Calculated properties

Task: estimate the r2SCAN+rVV10 result for a top Zr atom (originally bonded to 6 F) carrying 4 Cl (the surface has 4 F fewer) on β-ZrF4 (-111) surface (surface area of 1.80 nm² per cell) (remark: a state may be metastable).
Answer: Bader charge of the Zr atom 2.66 e, total Bader charge of the ligands -2.45 e, outward relaxation of the Zr atom 0.24 angstrom, shortest Zr–surface bond length 2.05 angstrom and number of bonds anchoring the zirconium atom to the surface that remain 3

Q: What does LAK + Landauer transport give for the asymmetric 35.4° grain boundary (1 -4 1)/(-11 -4 5) (Σ27) in bcc Nb (remark: the same calculation in r2SCAN missed its lab check; may depend on the cell's size; a form of nearly equal energy has another resistance)?
A: The Sharvin-corrected specific resistance is 0.720 fΩ m², the R̄ (incident from (1 -4 1) grain) is 57.8 %, the R̄ (incident from (-11 -4 5) grain) is 57.2 % and the area-normalized Landauer conductance is 0.7985 ×10¹⁵ S/m².